{"formula": "Fe2NiB2", "sg": "Immm", "xc": "RPA@PBEsol", "remark": "doubtful: it includes the strain energy of another functional's geometry", "formation energy referenced to the Immm phases of Fe₃B₂ and Ni₃B₂ [meV per atom]": -43.62}